First-principles data

## trigonal ordered K₁.₅Na₁.₅Bi (P3m1)
GGA-PBEsol results
volume per atom: 37 Å³/atom

## orthorhombic MgSnO₂(100) surface (Ama2), film thickness 14.5 Å
r2SCAN meta-GGA results
ionization potential (IP): 4.6 eV